Calculated properties

Li5Sr2Mg2O2F9 in P4mm, No. 99 / r2SCAN, harmonic / min ω_opt(Γ) (r2SCAN, < 0 if imaginary): 22 cm-1 / highest zone-centre mode frequency from r²SCAN, neglecting LO–TO splitting: 677 cm-1 / ω_min at cell-doubling q-points (r2SCAN, negative if imaginary): 13 cm-1 / most negative vibrational frequency with the r2SCAN meta-GGA (0 if all frequencies are real): 0 cm-1 / highest frequency in the r²SCAN phonon dispersion: 747 cm-1 / mean vibrational frequency from the r²SCAN functional: 306 cm-1
CsTlAg2I4 in P4/mcc, No. 124, element: Ag / r2SCAN+rVV10, harmonic / min ω_opt(Γ) (r2SCAN, < 0 if imaginary): 25 cm-1 / highest zone-centre mode frequency from r²SCAN, neglecting LO–TO splitting: 129 cm-1 / ω_min at cell-doubling q-points (r2SCAN, negative if imaginary): 19 cm-1 / most negative vibrational frequency with the r2SCAN meta-GGA (0 if all frequencies are real): 0 cm-1 / highest frequency in the r²SCAN phonon dispersion: 129 cm-1 / mean vibrational frequency from the r²SCAN functional: 64 cm-1
Sc5As4Se in I4/m / r2SCAN+rVV10, harmonic / min ω_opt(Γ) (r2SCAN, < 0 if imaginary): 115 cm-1 / highest zone-centre mode frequency from r²SCAN, neglecting LO–TO splitting: 253 cm-1 / ω_min at cell-doubling q-points (r2SCAN, negative if imaginary): 77 cm-1 / most negative vibrational frequency with the r2SCAN meta-GGA (0 if all frequencies are real): 0 cm-1 / highest frequency in the r²SCAN phonon dispersion: 282 cm-1 / mean vibrational frequency from the r²SCAN functional: 187 cm-1
Na3CrF6 in Ia-3, No. 206 / harmonic phonons (r2SCAN, with PBEsol+U's Born charges) / min ω_opt(Γ) (r2SCAN, < 0 if imaginary): 97 cm-1 / highest zone-centre mode frequency from r²SCAN, neglecting LO–TO splitting: 539 cm-1 / ω_min at cell-doubling q-points (r2SCAN, negative if imaginary): 62 cm-1 / most negative vibrational frequency with the r2SCAN meta-GGA (0 if all frequencies are real): 0 cm-1 / highest frequency in the r²SCAN phonon dispersion: 588 cm-1 / mean vibrational frequency from the r²SCAN functional: 274 cm-1